Simulation summary

HSE06 predicts that Sc-doped wurtzite ZnO with Sc on 8.33% of cation sites and charge-compensating vacancies on 4.17% of cation sites (zero stress, one Zn₄₂Sc₄O₄₈ special quasirandom structure (SQS)) (remark: the same calculation in r2SCAN+rVV10 missed its lab check) has an optical dielectric constant normal to the c-axis of 3.62 and an electronic dielectric constant along [0001] of 3.66.

r2SCAN gives wurtzite AlN with 12.5% Sr and 12.5% Hf on the cation sublattice (zero stress, one Al₃₆Sr₆Hf₆N₄₈ special quasirandom structure (SQS)) (remark: the same calculation in r2SCAN+rVV10 missed its lab check) an optical dielectric constant normal to the c-axis of 4.90 and an electronic dielectric constant along [0001] of 5.06.

r2SCAN+rVV10 gives wurtzite ZnO doped with 8.33% Cd on the cation sites ((0001) thin film under -2% biaxial strain, one quasirandom Zn₄₄Cd₄O₄₈ supercell) (remark: this method missed its lab check) an optical dielectric constant normal to the c-axis of 4.57 and an electronic dielectric constant along [0001] of 4.74.

r2SCAN+rVV10 gives wurtzite ZnO with Na on 16.7% of the cation sites and B on 16.7% of the cation sites (stress-free, one quasi-random Zn32Na8B8O48 cell) (remark: this method missed its lab check) an optical dielectric constant normal to the c-axis of 3.65 and an electronic dielectric constant along [0001] of 3.73.

LDA gives wurtzite GaN with Be on 25% of the cation sites and Ge on 25% of the cation sites (stress-free, one quasi-random Ga24Be12Ge12N48 cell) (remark: the same calculation in r2SCAN+rVV10 missed its lab check) an optical dielectric constant normal to the c-axis of 5.58 and an electronic dielectric constant along [0001] of 5.76.

r2SCAN gives wurtzite AlN with 25% Sr and 25% Ge on the cation sublattice (zero stress, one Al₂₄Sr₁₂Ge₁₂N₄₈ special quasirandom structure (SQS)) (remark: the same calculation in r2SCAN+rVV10 missed its lab check) an optical dielectric constant normal to the c-axis of 5.13 and an electronic dielectric constant along [0001] of 5.21.

r2SCAN gives wurtzite GaN with 25% Be and 25% Zr on the cation sublattice (zero stress, one Ga₂₄Be₁₂Zr₁₂N₄₈ special quasirandom structure (SQS)) (remark: the same calculation in r2SCAN+rVV10 missed its lab check) an optical dielectric constant normal to the c-axis of 6.10 and an electronic dielectric constant along [0001] of 6.23.

r2SCAN gives wurtzite GaN with Zn on 12.5% of the cation sites and Ge on 12.5% of the cation sites (stress-free, one quasi-random Ga36Zn6Ge6N48 cell) (remark: the same calculation in r2SCAN+rVV10 missed its lab check) an optical dielectric constant normal to the c-axis of 5.59 and an electronic dielectric constant along [0001] of 5.79.